{"compound": "tetragonal CaIrPtSi2", "space_group": "P4/nmm, tetragonal", "system": "(100) face, 4.1 Å film", "method": "GGA-PBEsol", "γ_surf [J/m^2]": 1.60}
{"compound": "CaMg2Cu2", "space_group": "Cmc21", "system": "(110) surface, 8.1 Å film", "method": "LDA", "remark": "doubtful: it includes the strain energy of another functional's geometry", "γ_surf [J/m^2]": 1.04}
{"compound": "La2Pd6Sn", "space_group": "P-3m1", "system": "(10-11) surface, 15.4 Å film", "method": "mBEEF", "remark": "doubtful: it includes the strain energy of another functional's geometry", "γ_surf [J/m^2]": 1.03}
{"compound": "triclinic Ag2Au8Cr", "space_group": "P-1, triclinic", "system": "(001) face, 22.7 Å film", "method": "optPBE-vdW", "remark": "not the ground state; doubtful: it includes the strain energy of another functional's geometry", "γ_surf [J/m^2]": 1.06}
{"compound": "Pt4Pd4Bi", "space_group": "I4/mmm", "system": "(110) surface, 12.0 Å film", "method": "HSE", "remark": "doubtful: it includes the strain energy of another functional's geometry", "γ_surf [J/m^2]": 1.81}
{"compound": "cubic barium hexafluorostannate", "space_group": "Fm-3m, cubic", "system": "(001) face, 4.5 Å film", "method": "HSE", "γ_surf [J/m^2]": 0.27}
{"compound": "tetragonal Ru4TaTi3", "space_group": "P4/mmm, tetragonal", "system": "(110) face, 10.9 Å film", "method": "HSE", "remark": "doubtful: it includes the strain energy of another functional's geometry", "γ_surf [J/m^2]": 2.75}
{"compound": "trigonal AsGa6P5", "space_group": "P31m, trigonal", "system": "(10-10) face, 11.6 Å film", "method": "HISS", "remark": "doubtful: it includes the strain energy of another functional's geometry", "γ_surf [J/m^2]": 0.83}
{"compound": "tetragonal EuGeLi2S4", "space_group": "I-42m, tetragonal", "system": "(100) face, 6.5 Å film", "method": "GGA-PBEsol", "γ_surf [J/m^2]": 0.45}
{"compound": "MgZn2-type BaMg2", "system": "(10-10) face, 11.3 Å film", "method": "r²SCAN", "γ_surf [J/m^2]": 0.48}
{"compound": "hexagonal AuHfIn", "space_group": "P-6m2, hexagonal", "system": "(11-20) face, 7.0 Å film", "method": "BEEF-vdW", "remark": "doubtful: it includes the strain energy of another functional's geometry", "γ_surf [J/m^2]": 1.16}
{"compound": "trigonal HfMnSb2", "space_group": "P-3m1, trigonal", "system": "(10-10) face, 10.3 Å film", "method": "GGA-PBEsol", "γ_surf [J/m^2]": 1.10}
{"compound": "tetragonal Au4HfV", "space_group": "P4/mmm, tetragonal", "system": "(101) face, 9.6 Å film", "method": "HSE", "remark": "doubtful: it includes the strain energy of another functional's geometry", "γ_surf [J/m^2]": 1.64}
{"compound": "orthorhombic S2SeY2", "space_group": "Immm, orthorhombic", "system": "(010) face, 10.7 Å film", "method": "r²SCAN", "γ_surf [J/m^2]": 0.48}
{"compound": "CrCuAl", "space_group": "P4/nmm", "system": "(001) surface, 8.4 Å film", "method": "HSE", "remark": "doubtful: it includes the strain energy of another functional's geometry", "γ_surf [J/m^2]": 1.71}
{"compound": "tetragonal CaRhSi", "space_group": "P4/nmm, tetragonal", "system": "(100) face, 6.1 Å film", "method": "rev-vdW-DF2", "remark": "doubtful: it includes the strain energy of another functional's geometry", "γ_surf [J/m^2]": 1.37}
{"compound": "tetragonal PbSe2Sr", "space_group": "P4/mmm, tetragonal", "system": "(110) face, 18.4 Å film", "method": "WC", "remark": "doubtful: it includes the strain energy of another functional's geometry", "γ_surf [J/m^2]": 0.20}
{"compound": "Hf4C2AsTe", "space_group": "P-6m2", "system": "(11-20) surface, 6.9 Å film", "method": "HSE12s", "remark": "doubtful: it includes the strain energy of another functional's geometry", "γ_surf [J/m^2]": 2.04}
{"compound": "monoclinic Ag2AlLa8", "space_group": "C2/m, monoclinic", "system": "(110) face, 4.9 Å film", "method": "PET-OMAD-S (machine-learned potential)", "γ_surf [J/m^2]": 0.68}
{"compound": "orthorhombic MgMnZn6", "space_group": "Amm2, orthorhombic", "system": "(010) face, 4.1 Å film", "method": "GGA-PBEsol", "γ_surf [J/m^2]": 1.24}
{"compound": "tetragonal PbSe2Sn", "space_group": "P4/nmm, tetragonal", "system": "(100) face, 8.7 Å film", "method": "MS0", "remark": "doubtful: it includes the strain energy of another functional's geometry", "γ_surf [J/m^2]": 0.23}
{"compound": "tetragonal Nb2Ru3Ti", "space_group": "P4/mmm, tetragonal", "system": "(110) face, 8.6 Å film", "method": "GGA-PBEsol", "γ_surf [J/m^2]": 2.54}
{"compound": "Fe2Nb2O7", "space_group": "C2/m", "system": "(010) surface, 4.0 Å film", "method": "GGA-PBEsol", "γ_surf [J/m^2]": 0.51}
{"compound": "tetragonal InMg3Zn2", "space_group": "P4/mmm, tetragonal", "system": "(110) face, 9.2 Å film", "method": "PET-OMat-S (machine-learned potential)", "γ_surf [J/m^2]": 0.56}